Simulation summary

crystal & space group & theory & remark & result \\
\hline
C1 Cr2 N1 Nb2 & P4mm & PET-OMat-S (machine-learned potential) & - & lowest optical phonon at the zone centre (negative if imaginary) 145.8 cm⁻¹ \\
Ti4Pt4Sn3Pb & P-43m & r²SCANh & - & computed band gap 1.46 eV \\
S1 Ti1 & P$\bar{6}$m2 & DFT-LDA & doubtful & density of states within about 0.2 eV of the Fermi level 0.193 states/eV per atom \\
Hf1 Si2 Zr1 & P2$_{1}$/m & PET-MAD-S 1.6 (machine-learned potential) & - & shear modulus (Hill average) 90.31 GPa; Young's modulus (Hill average) 221.4 GPa \\